According to r²SCAN, the neutral Mo_Ta defect in a sheet of TaMoSe4 (36-atom host supercell, chemical potentials taken from the elemental phases) has a formation energy of 0.49 eV.
At the vdW-DF3-opt1 level, the (001) surface of MoNi2 (I4/mmm) (5.4 Å film) shows a calculated band gap of 0.00 eV.
According to PBEsol, rhombohedral Co2AgAl4 (11-20) (R-3m) (film thickness 4.2 Å) has a work function of 4.28 eV.
According to r²SCAN, a (11-20)-oriented film of Y2PtTe (ca. 10 Å thick, in the ordered crystal's own setting, outermost Pt sites occupied by Ir) has a density of states within about 0.2 eV of the Fermi level of 0.582 states/eV per atom.
According to OFR2, the neutral Ag_Au defect (next to 4 Ag and 8 Au) in tetragonal Au4Ag (I4/mmm) (25 atoms per supercell) has a density of states within about 0.4 eV of the Fermi level of 0.260 states/eV per atom.
At the MS0 level, tetragonal Ti2WRu (110) (P4/mmm) (film thickness 8.7 Å) shows a work function of 4.55 eV.
According to rev-vdW-DF2, tetragonal Hf4ZnGa (101) (P4/mcc) (film thickness 6.1 Å) (remark: doubtful: it includes the strain energy of another functional's geometry) has a surface energy of 2.02 J/m2.
At the PBEsol level, the neutral H_i defect in triclinic Ba2GaSnP (P-1) (30-atom host supercell, chemical potentials taken from the elemental phases) shows a formation energy of 0.13 eV.
According to GAM, tetragonal Pt8Ni (100) (I4/mmm) (film thickness 4.1 Å) (remark: doubtful: it includes the strain energy of another functional's geometry) has a surface energy of 1.84 J/m2.
At the HSE06 level, hexagonal Sc3IrGa2Al3 (10-10) (P-62m) (film thickness 11.5 Å) shows a density of states within about 0.2 eV of the Fermi level of 0.347 states/eV per atom.
At the HSE06 level, orthorhombic MgAlGaO4 (Imma) shows an energy of mixing from MgAl2O4 and MgGa2O4 in the Fd-3m structure of 7.697 meV/atom.
At the vdW-DF2 level, the Hf_Au defect in cubic Au (Fm-3m) (sublattice concentration 1/27) (remark: doubtful: it includes the strain energy of another functional's geometry) shows a substitution energy of -1.32 eV.
According to r²SCAN, cubic ZrPtPdIn (110) (F-43m) (film thickness 6.9 Å) has a surface energy of 1.38 J/m2.
According to PBEsol, tetragonal Ni3PdSi4 (I4mm) has a volume of 12.0 Å³/atom.
At the HSE06 level, the neutral V_O defect (site 6 of 6) in monoclinic ordered MgAl1.5Ga0.5O4 (Cm) (56 atoms per supercell) shows a mean outward shift of the defect site's first shell of neighbours of 0.007 Å and a largest shift of a host atom of 0.088 Å.
At the PBEsol level, tetragonal CsKSe (P4/nmm) shows a shear modulus (Hill average) of 7.07 GPa, a Young's modulus (Hill average) of 18.51 GPa, an elastic constant C11 of 27.01 GPa, an elastic constant C12 of 6.28 GPa, an elastic constant C13 of 13.07 GPa and an elastic constant C33 of 28.21 GPa.
At the r²SCAN level, the neutral V_Ir defect (site 1 of 2) in hexagonal TaWIr6 (P-6m2) (24-atom host supercell, chemical potentials taken from the elemental phases) shows a formation energy of 2.84 eV.
At the PBEsol level, orthorhombic NbPtSi (001) (Pnma) (film thickness 7.4 Å) shows a density of states within about 0.2 eV of the Fermi level of 0.780 states/eV per atom.
According to HSE06, the Cl_Se defect in monoclinic RbFeSe2 (C2/c) (sublattice concentration 1/16) has a substitution energy of -0.87 eV.
At the PBEsol level, the Cd_Cu defect (site 2 of 5) in trigonal Co3Ag4Cu5 (P3m1) (5% Cd-doped) shows a density of states within about 0.4 eV of the Fermi level of 0.597 states/eV per atom, a spin polarisation near the Fermi level of -45.18 %, a net spin moment of the cell of 20.42 μB and a largest spin moment on one atom of 1.738 μB.
At the PBEsol level, rhombohedral Ru3PtGa4 (10-10) (R-3m) (film thickness 3.7 Å) shows a surface energy of 2.07 J/m2.
At the r²SCAN level, the Mo_V defect in monoclinic SrAgVO4 (P2_1/m) (sublattice concentration 1/4) shows a substitution energy of 2.71 eV.
At the PBEsol level, monoclinic YPdAuZn5 (C2/m) shows a density of 8.864 g/cm³, a mean distance to the nearest neighbour of 2.609 Å, a lattice constant a of 10.60 Å, a lattice constant b of 7.690 Å, a lattice constant c of 7.000 Å and a β of the conventional cell of 109.2 °.
According to r²SCAN, orthorhombic Co2PtNi3 (Amm2) has a density of states within about 0.4 eV of the Fermi level of 1.042 states/eV per atom, a spin polarisation near the Fermi level of -71.87 % and a largest spin moment on one atom of 2.060 μB.